Within r2SCAN+rVV10, the reaction O-V(NMe2)3* + H2O → O-V(NMe2)2(OH)* + HNMe2 (co-reactant's ligand exchange; following O-H* + V(NMe2)4 → O-V(NMe2)3* + HNMe2; the grafted V is bonded to one O of the surface) on hydroxylated (101) surface of α-cristobalite SiO$_{2}$, 4.9 OH nm⁻², all single silanols (surface supercell of 1.63 nm²) (remark: this method missed its lab check on barriers; the reference surface isn't in its lowest form; the reference surface relaxed to a lower form) is found to have an activation barrier (from the adsorbed state) of 0.28 eV, a transition-state energy (relative to the separated reactants) of -0.35 eV, a reverse barrier (from the adsorbed products) of 0.57 eV and an overall barrier (largest rise from any state to a later one, desorption included) of 0.73 eV.